DFT results

| formula | symmetry | case | method | remark | computed E_g [eV] |
|---|---|---|---|---|---|
| ordered AlP₀.₄As₀.₂Sb₀.₄ | Imm2 | - | Hartree-Fock | - | 6.48 |
| AgIn₂F₇ | R3̄m | -0.75% uniaxial strain parallel to [0001] | DFT-HSE06 | - | 2.82 |
| Sr₂CoO₃Cl | P4/nmm | spin polarization neglected | DFT-r2SCAN | - | 0.67 |
| YbAu₂ | Fd3̄m | - | DFT-HSE06 | 4f levels left out | 0.00 |